{"compound": "the gas-phase ion-pair formation e⁻ + BH2Me → BH2⁺ + CH3⁻ + e⁻", "method": "CCSD(T)//ωB97X-D3(BJ)", "remark": "not checked against measurements", "0 K thermochemical limit for the reaction [eV]": 12.62}
{"compound": "dissociative ionization of gaseous TiCl₄(OH₂) into TiCl₃(OH₂) + Cl⁺ + 2 e⁻ by electron impact", "method": "PBE0-D3(BJ)//ωB97X-D3(BJ)", "remark": "not checked against measurements", "0 K thermochemical limit for the reaction [eV]": 16.18}
{"compound": "the gas-phase dissociative electron attachment e⁻ + GaMe2Cl → GaMe2 + Cl⁻", "method": "B2GP-PLYP-D3(BJ)//ωB97X-D3(BJ)", "remark": "not checked against measurements", "0 K thermochemical limit for the reaction [eV]": 1.19}
{"compound": "gas-phase dissociative electron attachment e⁻ + Si(SiMe3)F2 → SiF2 + SiMe3⁻", "method": "B2GP-PLYP-D3(BJ)//ωB97X-D3(BJ)", "remark": "not checked against measurements", "0 K thermochemical limit for the reaction [eV]": 0.66}
{"compound": "gas-phase ion-pair formation e⁻ + TiCp → Ti⁺ + Cp⁻ + e⁻", "method": "PBE0-D3(BJ)//ωB97X-D3(BJ)", "remark": "not checked against measurements; a ground state's spin is unsure", "0 K thermochemical limit for the reaction [eV]": 8.47}
{"compound": "dissociative attachment process e + CrOCl → O + CrCl⁻ in the gas phase", "method": "B2GP-PLYP-D3(BJ)//ωB97X-D3(BJ)", "remark": "not checked against measurements; spin-contaminated; a ground state's spin is unsure", "0 K thermochemical limit for the reaction [eV]": 3.49}
{"compound": "process CuCl(g) + e⁻ → Cu(g) + Cl⁺(g) + 2e⁻", "method": "B2GP-PLYP-D3(BJ)//ωB97X-D3(BJ)", "remark": "not checked against measurements", "0 K thermochemical limit for the reaction [eV]": 16.53}
{"compound": "the gas-phase dissociative electron attachment e⁻ + FeI(CO)4 → FeI(CO)3⁻ + CO", "method": "r²SCAN-D4//ωB97X-D3(BJ)", "remark": "not checked against measurements; the double hybrid and the other functionals disagree; a ground state's spin is unsure", "0 K thermochemical limit for the reaction [eV]": -1.59}
{"compound": "gas-phase dissociative ionization e⁻ + Zr(MeCp)2(OMe) → Zr(MeCp)2 + OCH3⁺ (rearranged) + 2 e⁻", "method": "r²SCAN-D4//ωB97X-D3(BJ)", "remark": "not checked against measurements", "0 K thermochemical limit for the reaction [eV]": 12.07}
{"compound": "the gas-phase dissociative electron attachment e⁻ + Si(OH)(OtBu)3 → Si(OH)(OtBu)2⁻ + OtBu", "method": "B2GP-PLYP-D3(BJ)//ωB97X-D3(BJ)", "remark": "not checked against measurements", "0 K thermochemical limit for the reaction [eV]": 4.25}
{"compound": "the gas-phase dissociative ionization e⁻ + Ru(CO)2(NH3) → Ru(CO)(NH3)⁺ + CO + 2 e⁻", "method": "B2GP-PLYP-D3(BJ)//ωB97X-D3(BJ)", "remark": "not checked against measurements; a ground state's spin is unsure", "0 K thermochemical limit for the reaction [eV]": 9.11}
{"compound": "dissociative attachment process e + GeI₃ → I⁻ + GeI₂ in the gas phase", "method": "r²SCAN-D4//ωB97X-D3(BJ)", "remark": "not checked against measurements", "0 K thermochemical limit for the reaction [eV]": -1.77}
{"compound": "gas-phase dissociative electron attachment e⁻ + Mg(NH2)(NEt2) → Mg(NH2)⁻ + NEt2", "method": "ωB97M-V//ωB97X-D3(BJ)", "remark": "not checked against measurements", "0 K thermochemical limit for the reaction [eV]": 2.02}
{"compound": "gas-phase dissociative electron attachment e⁻ + Mo(EtCp)(CO)2(NO) → Mo(CO)2(NO) + EtCp⁻", "method": "ωB97M-V//ωB97X-D3(BJ)", "remark": "not checked against measurements; the double hybrid and the other functionals disagree", "0 K thermochemical limit for the reaction [eV]": 3.47}
{"compound": "gas-phase dissociative electron attachment e⁻ + SnCl2(NHMe2) → SnCl(NHMe2)⁻ (as loosely held pieces) + Cl", "method": "ωB97M-V//ωB97X-D3(BJ)", "remark": "not checked against measurements", "0 K thermochemical limit for the reaction [eV]": 3.47}
{"compound": "gas-phase dissociative ionization e⁻ + tBuNH2 → (CH3)2CNH2 + CH3⁺ + 2 e⁻", "system": "parent molecule: tert-butylamine", "method": "PBE0-D3(BJ)//ωB97X-D3(BJ)", "0 K thermochemical limit for the reaction [eV]": 13.24}